Calculated properties

Compound & Space group & System & Method & Remark & Result \\
\hline
amorphous indium gallium zinc oxide with an atomic ratio of In:Ga:Zn = 1:2:1 & - & In atom (neighbours O at 2.06, 2.09, 2.20 and 2.28 Å; H at 1.78 Å; nearest metal Ga at 3.04 Å; 1.78 Å from the defect) at an O vacancy with one H 3.9 Å away (charge -1; as H on metal; the missing O was bonded to 1 In and 2 Ga; the metals nearest to the vacant site are In at 1.4 Å, Ga at 1.7 Å, Zn at 2.2 Å, Ga at 2.8 Å and Zn at 3.6 Å) & DFT (r2SCAN) & such values missed their lab check, which had only other elements; a learned potential made the glass; metals trap two of the electrons, and in HSE06 such forms are almost never as stable as charge +1 & nuclear quadrupole interaction constant C_Q(¹¹⁵In) -341 MHz; quadrupolar asymmetry 0.87 \\
amorphous In-Ga-Zn oxide (In:Ga:Zn = 3:2:1) & - & O atom (bonded to 3 In and 1 Zn at 1.96 to 2.22 Å), defect-free, quenched sample 5 & DFT (r2SCAN) & such values missed their lab check; a learned potential made the glass & ¹⁷O quadrupole coupling C_Q (eQV_zz/h) 1.82 MHz; quadrupolar asymmetry 0.17 \\
beta-gallium oxide & C2/m, monoclinic & Ti$_\text{Ga}$-V$_\text{O}$ complex, with the Ga site 6-coordinated by O (⟨d⟩ = 2.00 Å) and the O site 4-coordinated by Ga (⟨d⟩ = 2.01 Å), net spin moment 0 μ_B at q = +3, 1 μ_B at q = +2 & hybrid DFT (HSE06) & one charge is never the lowest (negative U); the pair isn't bound at some charges; such values missed their lab check & structural relaxation energy of the q = +3 state from the atomic positions of the q = +2 state 1.07 eV; mean number of phonons emitted (Huang–Rhys factor) on relaxing in charge state +3 from the charge +2 geometry 19; ħω_eff, charge state q = +3, along the +3/+2 configuration coordinate 50 meV; structural relaxation energy of the q = +2 state from the atomic positions of the q = +3 state 1.10 eV; mean number of phonons emitted (Huang–Rhys factor) on relaxing in charge state +2 from the charge +3 geometry 20; ħω_eff, charge state q = +2, along the +3/+2 configuration coordinate 49 meV \\
a free-standing (110) film of 6 cation layers cut from tetragonal (P42/nmc) ZrO2 & - & indexed on a 3.6 × 3.6 × 5.2 Å cell, with 1 × (O replaced by 2 Cl) on each face per 26 Å² cell & r2SCAN+rVV10 & not checked against measurements; it may have no barrier to the lower form; only metastable & energy relative to the most stable structure found for this film 70 meV per cation \\
O at an interstitial site in amorphous In-Ga-Zn oxide (In:Ga:Zn = 3:1:1 at. ratio) & - & site where the defect resides as a peroxide in charge state 0, first O coordinated by In (2.23, 2.26 Å), second O by In (2.08 Å) and Ga (2.14 Å), Fermi level at the conduction band minimum, relative to ½O$_2$ & HISS & a learned potential made the glass; not checked against measurements, and a related check on crystals missed; a single hole may be bound too weakly; one site in one model; includes a lasting rearrangement of the glass & energy of formation for charge state -1 0.28 eV \\
4H-silicon carbide & - & C$_\text{Si}$-Cl$_\text{C}$ complex, 4H polytype, charge 0, spin 1/2, on the hexagonal site of C and the quasi-cubic site of Si, about Cs symmetry, nucleus: C with 3 C at 1.60 to 1.61 Å, part of the defect, 4.25 Å from the atom with the most spin & hybrid DFT (HSE06) & - & carbon-13 contact hyperfine coupling 2.72 MHz; dipolar ¹³C hyperfine coupling constant T (A∥ = a$_{iso}$ + 2T) 0.15 MHz; N↑ − N↓ in the atom's Voronoi cell 0.000 electrons \\
amorphous Al2O3 on amorphous In3GaZn2O8 & - & added F atom (bonded to 1 Al at 1.80 Å and 1 In at 2.12 Å with an angle of 128°; 0.8 Å into the amorphous In3GaZn2O8 from the interface) at an O vacancy with added 2 F (charge 0; 0.7 Å into the amorphous In3GaZn2O8 from the interface) in a stack & r2SCAN ΔSCF on HSE06 geometries & atoms' shifts narrowly missed their lab check; one small model of the interface & F 1s core-electron binding energy (CEBE) relative to E$_v$ of amorphous In$_3$GaZn$_2$O$_8$, after one-point calibration to experiment 683.69 eV \\
amorphous indium gallium zinc oxide with an atomic ratio of In:Ga:Zn = 2:1:2 & - & O atom (of those within 4 Å) whose 1s level changes most at an O vacancy (charge +2) & LAK with a full core hole on r2SCAN geometries & such values missed their lab check; a learned potential made the glass; some sites include a lasting rearrangement of the glass & site-averaged O K-edge onset shift ΔE$_{onset}$ for O bonded to 2 In and 2 Zn (3 sites, relative to the same atom in the defect-free cell) -0.39 eV; site-averaged O K-edge onset shift ΔE$_{onset}$ for O bonded to 3 In and 1 Zn (3 sites, relative to the same atom in the defect-free cell) 0.10 eV; mean O K-edge threshold shift with respect to the defect-free structure at the same site, 4 sites bonded to 1 In, 1 Ga and 1 Zn -0.06 eV; defect-induced shift of the O K-edge XANES centroid for the same atom (mean of 31 sites) -0.07 eV; O K-edge XANES centroid shift vs. the same atom without the defect (min of 31 sites) -0.67 eV; first-moment (centroid) shift ΔE of the O K-edge absorption versus the same atom in the defect-free host, highest of 31 sites 0.48 eV \\
beta-silicon nitride & - & Tc$_\text{Si}$, total magnetic moment 1 μB for q = -2 and 0 μB for q = -3, metastable configuration at q = -2 & DD-r2SCAN & one charge is never the lowest (negative U) & charge-state transition level (3−/2−) referenced to the VBM 4.01 eV; charge-state transition level (3−/2−) under the CBM 2.94 eV \\
silicon & - & Sn$_\text{Si}$-Cl$_\text{i}$ complex, net spin moment: 0 μB for charge +1, 1 μB for charge 0 & DD-r2SCAN & the pair isn't bound at some charges & charge-state transition level (0/+) referenced to the VBM 1.04 eV; charge-state transition level (0/+) under the CBM 0.11 eV \\
clean surface of Al$_2$O$_3$ in the amorphous phase & - & surface Al atom (bonded to 3 O, and to O of the adsorbate; 0.6 Å below the adsorbate-free surface's top heavy atom) beside reacted MeOH (split into CH3O (on Al) and H (on O)), adsorbate coverage of 0.90 per nm² & r2SCAN ΔSCF on r2SCAN+rVV10 geometries & one small patch, and a learned potential made the glass; its calibration, in a metal, may not carry over; other products may be lower & binding energy E$_b$ of the aluminum 2p3/2 level with respect to the vacuum level of the surface without adsorbates (calibrated to one measured line) 80.00 eV \\
α-cristobalite SiO2(101) with 4.9 single silanols per nm² & - & band of the O-H stretch of hydrogen-bonded OH bonded to Si (the lower in wavenumber of 2 such; one mode per cell) at the reacting site after the step Hf-O-H* + AlMe3 → Hf-O-AlMe2* + CH4 (earlier: HfCl4 binds at O-H and loses Cl as HCl, then H2O replaces the grafted group's Cl with OH, releasing HCl (three times)), 1.6 nm² cell & DFT (PBEsol) & not checked against measurements; the product may have lower forms & infrared intensity per cell for polarization perpendicular to the surface 580 km/mol \\
van der Waals heterobilayer of ZnCl$_2$ (CdI$_2$ structure) on PtS$_2$, antiparallel, in AbC BaC stacking & - & anion positions in capital letters, lowest plane first, strained to remove the lattice mismatch & HSE06-D3(BJ) on r2SCAN+rVV10 geometries & not checked against measurements & ΔV (top vacuum − bottom vacuum) 99.9 mV \\
single interstitial Ni atom in a-AlN & - & charge state +1, ground-state site in each structural model, averaged over models & DFT (r2SCAN) & a learned potential made the glass & net atomic charge of Ni from Bader analysis 0.28 e; total magnetic moment 1 Bohr magnetons \\
gallium nitride & - & Ca$_\text{Ga}$-V$_\text{N}$ complex, charge 0, atom: Ga with 3 N at 1.92 to 1.96 Å, 1.9 Å from the defect & r2SCAN ΔSCF & such values missed their lab check, which had only other elements & Ga 2p core-level binding energy shift from the defect-free crystal 0.20 eV; Ga 2p BE shift due to initial-state effects, relative to the perfect lattice 0.61 eV; ΔE$_B$(Ga 2p) due to final-state effects (vs. the pristine host) -0.41 eV \\
*Al(CH$_3$)$_3$ decomposition to *Al(CH$_3$)$_2$ + *CH$_3$ over the Al-terminated (110) facet of Al$_3$Ta already covered by 5.7 I adatoms per nm² & - & slab area 1.4 × 10⁻¹⁴ cm² per cell & harmonic transition-state theory on optB88-vdW//rev-vdW-DF2 & the same calculation in rev-vdW-DF2 missed its lab check on clean surfaces' barriers; an adsorbed state may be short-lived; the layer rearranges into a higher form than its reference, and a lower one may exist; only an estimate, as no saddle converged & log10 of the reverse rate constant in s⁻¹ at 300 °C, per site at unit coverages 7.1 \\